Calculated properties

H_i near the nitrided SiO2/4H-SiC(11-20) interface, 0.2 Å into the 4H-SiC from interface 1, bonded to 1 N at charge +1, bonded to 1 Si at charge -1; HSE06 hybrid DFT (remark: one site in one model; a metastable level; this method missed its lab check); position of the 0/-1 charge transition level relative to the valence-band maximum of 4H-SiC 1.20 eV; EC − ε(0/-1) of 4H-SiC 1.94 eV; Fermi level above the amorphous SiO2 VBM at which charge states 0 and -1 have equal formation energy 3.73 eV; Ec − E(0/-1), amorphous SiO2 3.74 eV
RuSi (space group Pm-3m), Cu diffusion via vacancies, Ru-site species + V_Ru pair, chemical-potential range cut off by elemental precipitation or spontaneous vacancies, stability against other compounds not imposed; RPBE on r2SCAN geometries (remark: the same calculation in r2SCAN missed its lab check; an upper bound; diffusion in real samples may be far faster); activation energy of diffusion with equilibrium vacancies, Ru-rich 4.29 eV; activation energy of diffusion with equilibrium vacancies, Si-rich 3.82 eV
cubic ZrN, V_Zr-mediated Pt_Zr diffusion, path: the lowest for long-range travel; DFT (PBEsol) (remark: not checked against measurements); migration energy ΔEm 3.24 eV; pressure derivative of the migration barrier, dE_m/dP 3.5 Å^3; biaxial strain sensitivity of the activation energy for migration, (001) plane, tension positive, signed minimum over orientations -144 meV/%; dE_m/dε for in-plane biaxial strain, (001) plane (ε > 0 in tension, max. over orientations) -63 meV/%; lowest (signed) strain coefficient of the migration energy among orientations, under uniaxial tension along [100] -68 meV/%; upper limit over orientations of the slope of hopping barrier versus tensile strain, uniaxial loading along [100] 0 meV/%
clean GaN(10-10) slab, O atom (bonded to H and O, and to Ga of the surface) of intact adsorbed H2O2, θ = 1.01 nm⁻²; HSE06 ΔSCF on r2SCAN+rVV10 geometries (remark: its lab check passed, but had no case like this; at best metastable, as a reacted form is lower; less sure, as electrons probably drifted into a level that the hole pulls down); EB(O 1s) (adsorbate-free surface E_vac = 0, calibrated to one experimental line) 539.77 eV
TaC (space group Fm-3m), Cd diffusion via vacancies, substitutional on the C site, paired with V_C; RPBE on r2SCAN geometries (remark: not checked against measurements; activation energies built on it missed their lab check); migration barrier in all three dimensions 2.91 eV; maximum saddle-point energy of the dopant-moving jumps, with the lowest dopant–vacancy pair as zero 2.83 eV
crystalline ZnTe (F-43m) containing 6.25 Cl_Te impurities per hundred Te sites (1.1×10²¹ cm⁻³), neutral dopant repeated periodically, cell clamped at the dopant-free r2SCAN+rVV10 lattice, SO coupling ignored; LAK on r2SCAN geometries (remark: not checked against measurements; the sampled k-points may miss some valleys); penetration of the Fermi level into the conduction band of the impurity-free host with as many electrons in a uniform positive background 0.570 eV
wet hydrolysis step breaking the Si–C bond of Si(OH)3–CH2F, a low-k film cluster model with or without prior plasma exposure, extra explicit H2O: 3, medium: pure water, mechanism: associative; PBE0-D3(BJ)/SMD//B3LYP-D4 (remark: this method missed its lab check); Gibbs free energy of the reactant complex relative to the separated reactants at 25 °C 4.8 kJ/mol; G(adduct intermediate) − G(separated reactants) at 25 °C 81.0 kJ/mol; G_rel of TS2 (Si–C scission + 2 H transfers, 25 °C, zero at isolated reactants) 175.5 kJ/mol; Gibbs free energy of the product complex relative to the separated reactants at 25 °C -92.9 kJ/mol
OH-terminated amorphous InGaZnO4 (6.9 OH nm⁻²), band of the O-H stretch of weakly hydrogen-bonded OH bonded to Ga (one mode per cell) at the reacting site before the step O-H* + O-ZnEt* → (O)2Zn* + C2H6 (earlier: ZnEt2 binds at O-H and loses Et as C2H6), computational cell 1.2 nm² in area; r2SCAN+rVV10 (remark: one small patch, and a learned potential made the glass); mean bond length ⟨r⟩ of the stretching bonds 0.969 angstrom; longitudinal Cartesian force constant between the bonded atoms 47.2 eV/Å²; HB length (H...O) 2.29 angstrom
PtAl2 (space group Fm-3m), point defect La_Pt, chemical potentials bounded by the elemental phases or spontaneous vacancy formation, competing compounds not considered; optB86b-vdW on r2SCAN geometries (remark: not checked against measurements); solution energy of La under Pt-rich conditions, relative to bulk La 3.67 eV; solution energy of La under Al-rich conditions, relative to bulk La 1.02 eV
α-cristobalite SiO2(101) surface with 4.9 single silanol groups per nm², surface O atom (bonded to H and Si, and to Ga of the adsorbate; donating an H bond to O; level with the adsorbate-free surface's top heavy atom) beside intact adsorbed Ga(iPr)3, θ = 0.61 nm⁻²; HSE06 ΔSCF on r2SCAN+rVV10 geometries (remark: its lab check passed, but had no case like this); EB(O 1s) (adsorbate-free surface E_vac = 0, calibrated to one experimental line) 538.68 eV; O 1s binding energy shift relative to the substrate peak 0.73 eV
the reaction MoI4* → MoI3* + I* on Mo(110) precovered with 3.6 C2H5 per nm², 1.12 nm² cell; harmonic transition-state theory on RPBE//rev-vdW-DF2 (remark: an adsorbed state may be short-lived; it may split as it lands; the barrier may be too high, as the path starts above the reactants' lowest state; the saddle has no imaginary mode on a rigid slab; the layer rearranges into a higher form than its reference, and a lower one may exist; may be too fast, as any rise to the separated fragments isn't counted); log10 of the rate constant of the forward reaction in s⁻¹ at 200 °C 10.5; log10 of the rate constant of the forward reaction in s⁻¹ at 300 °C 10.8; log10 of the rate constant of the forward reaction in s⁻¹ at 400 °C 11.1
cerium-doped ZrO2 in the polar Pca2_1 phase, Ce on 6.25% of cation sites, epitaxially strained to the (001) plane of the polar phase at +3% biaxial strain, in its own lowest-energy orientation, single Zr30Ce2O64 SQS; r2SCAN+rVV10; unit-cell volume per cation site 35.65 Å^3; mean of the two in-plane normal stresses (positive in tension) 8.5 GPa
β-Si3N4(10-10) with NH2 and NH coverages of 4.5 and 4.5 nm⁻², etch step (*N)3Si(OH) + H2O(g) + H2O(g) → (*N)2Si(OH)2 + *NH + H2O(g) (H2O breaking the Si-N back bond, with a second H2O as the proton's relay), simulation box with 1.32 nm² in-plane area; transition-state theory on HSE06-D3(BJ)//r2SCAN+rVV10 with a ωB97M-V cluster correction (remark: r2SCAN+rVV10 missed its lab check on barriers); base-10 logarithm of the first-order rate constant in s⁻¹ for reaction of the adsorbed reactant at 25 °C -34.7; base-10 logarithm of the first-order rate constant in s⁻¹ for reaction of the adsorbed reactant at 250 °C -15.0; base-10 logarithm of the first-order rate constant in s⁻¹ for reaction of the adsorbed reactant at 600 °C -4.5
polar orthorhombic (Pca21) ZrO2 with Zn on 3.12% of the cation sites and compensating vacancies on 1.56% of the O sites, (001) film at 0% biaxial strain, one quasi-random Zr31ZnO63 cell, lowest unconstrained path found for polarization reversal in 32 formula units; HSE06 on r2SCAN+rVV10 geometries (remark: not checked against measurements); polarization switching barrier 26.5 meV per formula unit
gaseous FeF3, name: iron trifluoride; binary-encounter-Bethe (BEB) theory on Hartree-Fock orbitals with an ωB97M-V threshold (remark: not checked against measurements); ⟨σ_ion v⟩ for Maxwellian electrons at kT_e = 2 eV 1e-17 m³/s; ⟨σ_ion v⟩ for Maxwellian electrons at kT_e = 3 eV 1.9e-16 m³/s
hydroxyl-terminated β-Ga2O3(010), 5.8 terminal OH and 5.8 bridging OH per nm², reaction OH* + EtOH → OEt* + H2O (surface group's replacement), slab model with a 1.37 nm² lateral cell; transition-state theory on RPBE//r2SCAN+rVV10 (remark: not checked against measurements; the barrier may be largely the molecule's release from another site); log rate (base 10, s⁻¹ per free site) with the gas at 1 Torr as the initial state, at 100 °C -6.8; log rate (base 10, s⁻¹ per free site) with the gas at 1 Torr as the initial state, at 200 °C -5.2; log rate (base 10, s⁻¹ per free site) with the gas at 1 Torr as the initial state, at 300 °C -4.2; log rate (base 10, s⁻¹ per free site) with the gas at 1 Torr as the initial state, at 400 °C -3.4